First-principles data

With ωB97M-V/SMD//B3LYP-D4, we obtain for the aqueous cleavage of the Al-O bond of Al(OH)2(H2O)-OAl(OH)2(H2O) (a cluster model of Al2O3) by HCl (3 further explicit waters, etchant at 1 mol/L, its parts already together, a path on which the metal first binds the new group) (remark: this method missed its lab check; the vibrations don't confirm a saddle; includes the metal's uptake of water; the metal may hold too few waters; forms with a further bridge, which can be much lower, were left out) a Gibbs free energy change ΔG on going from the separated reactants to the second TS (Al–O scission) at 25 °C of -5.4 kJ mol⁻¹.
Calculations on the aqueous cleavage of the Si-H bond of SiH(GeH3)F-H (a cluster model of SiGe) by OH⁻ (3 further explicit waters, etchant at 1 mol/L, associative path) with r2SCAN-D4/SMD//B3LYP-D4 (remark: this method missed its lab check; no saddle was found, so a constrained structure stands in for it) yield a Gibbs free energy change ΔG on going from the separated reactants to the second TS (Si–H scission) at 25 °C of 13.3 kJ mol⁻¹.